Calculated properties

DFT-r2SCAN run on hexagonal CsCH₃ [P6₃mc, no. 186] finished: mean atomic volume = 17.1 A^3/atom
DFT-r2SCAN run on tetragonal Rh₂BeAl₂ [P4/nmm, no. 129] finished: mean atomic volume = 12.7 A^3/atom
rev-vdW-DF2 run on Na2LaBiS4 [I-4m2] finished: mean atomic volume = 24.1 A^3/atom
r2SCANh run on orthorhombic CaHgHf₂O₆ [Pmn2₁, no. 31] finished: mean atomic volume = 12.8 A^3/atom